First-principles data

[r²SCAN] Ca4P6O19 (P-1): B/G ratio = 2.14, longitudinal elastic wave velocity (vl) = 6.20 km s⁻¹, speed of sound (transverse waves) = 3.33 km s⁻¹, vm = 3.72 km s⁻¹, ΘD = 472 K, minimum lattice thermal conductivity = 1.3 W/(m·K)
[r²SCAN] BaPt₄B (P6/mmm): average Bader volume per Ba atom = 21.7 Å^3, average Bader volume per Pt atom = 19.0 Å^3, average Bader volume per B atom = 6.4 Å^3